Within transition-state theory on optB88-vdW//r2SCAN+rVV10 (no better than guessing on published processes), the initial uptake of bis(ethylcyclopentadienyl)ruthenium after the inhibitor butanal (100 Pa; a layer with a one-molecule gap in each cell wherever it stays) on clean Ru(0001) vs. a-Si3N4, σ(NH2) = 4.3 nm⁻², σ(NH) = 4.3 nm⁻² (precursor partial pressure 10 Pa) (remark: r2SCAN+rVV10 missed its lab check on sticking probabilities; first steps on ideal surfaces, not a film's selectivity; one patch of a glass that a learned potential made; the slab has a lower form; this approach missed its lab check on selectivity; uptake on Ru(0001) may be too high; uptake on Si3N4 is rough) is found to have a log10 of the uptake selectivity for Ru(0001) over Si3N4 (ratio of rates) at 150 °C of 20.4, a log10 of the uptake selectivity for Ru(0001) over Si3N4 (ratio of rates) at 250 °C of 17.5 and a log10 of the uptake selectivity for Ru(0001) over Si3N4 (ratio of rates) at 350 °C of 15.2.